First-principles data

| crystal | symmetry | system | functional | remark | electron affinity (EA) [eV] |
|---|---|---|---|---|---|
| WSSe | Pnma | sheet, 1 layer | HSE06+D3(BJ) | - | 3.57 |
| tetragonal Al5P4Sb | No. 82 | (100) slab, 17.7 Å thick layer | DFT-HSE06 | - | 4.17 |
| monoclinic Ba4PbAt4 | No. 12 | (110) slab, 9.6 Å thick layer | TM | - | 2.45 |
| ScOBr | - | neutral V_O defect in a sheet, 24-atom host supercell | TASK | - | 3.51 |
| Na3Ba3As2Bi | - | slab cut parallel to the (10-10) plane, around 7 Å in thickness, indices relative to the ordered structure's axes | optB88-vdW | - | 2.28 |
| tetragonal Al2BP2As | No. 119 | (100) slab, 3.6 Å thick layer | DFT-PBEsol | - | 3.60 |
| Sn4GeTe5 | I4 | (100) surface, 19.7 Å film | DFT-HSE06 | - | 3.64 |
| TlCdInBr6 | - | slab cut parallel to the (11-20) plane, thickness ≈ 10 Å, Cl substituted for the outermost Br | DFT-HSE06 | - | 3.75 |
| Fr2Se | - | (110) film, about 15 Å thick, with K for the outermost Fr | DFT-PBEsol | - | 2.42 |
| monoclinic CoTeBr | No. 12 | 2D sheet, 1-layer slab | DFT-HSE06 | - | 4.06 |
| AsSeCl | - | neutral As_Se defect in a sheet, 36-atom host supercell | HSEsol | doubtful | 5.72 |
| Al4CO4 | Cmc21 | (110) surface, 9.6 Å film | optB88-vdW | - | 4.15 |
| rhombohedral SrBi2O4 | No. 166 | 2D sheet, 2-layer | LAK | - | 1.85 |
| AlSiP3 | Pnma | (100) surface, 8.8 Å film | MS0 | doubtful: the cells may differ in a second way, such as a distortion that only some of them made, so their differences needn't come from the stated change | 4.06 |
| tetragonal Sr2MnTeO6 | No. 87 | (100) slab, 11.2 Å thick layer | DFT-r2SCAN | not the ground state | 4.64 |
| Cs2RbScF6 | - | (110) film, about 13 Å thick (on the ordered crystal's own axes), with Br for the outermost F | DFT-r2SCAN | - | 2.19 |